| Formula | Symmetry | System | Functional | Result |
|---|---|---|---|---|
| BaMgIn2 | Fm-3m | on the lattice of CaMgIn2 | DFT-r2SCAN | mean distance to the nearest neighbour 3.201 Å; mean distance from the Ba site to its 8 nearest neighbours 3.201 Å |
| RuPt | P4/mmm | +5.4% shear strain between [100] and [001] | DFT-r2SCAN | mean distance to the nearest neighbour 2.684 Å; shortest distance from Pt to its first shell of neighbours 2.684 Å; longest distance from Pt to its first shell of neighbours 2.788 Å |
| HgZnSTe | I2$_1$2$_1$2$_1$, #24 | [001] axis strained by +1.5%, remaining dimensions unchanged | DFT-r2SCAN | mean distance to the nearest neighbour 2.508 Å; shortest distance from S to its first shell of neighbours 2.356 Å; longest distance from S to its first shell of neighbours 2.632 Å |
| In$_4$Al$_3$Sb$_4$As$_3$ | R3m, #160 | at the lattice parameters of Ga$_4$Al$_3$Sb$_4$As$_3$ | DFT-r2SCAN | mean distance to the nearest neighbour 2.531 Å; mean distance from the In site to its 4 nearest neighbours 2.643 Å |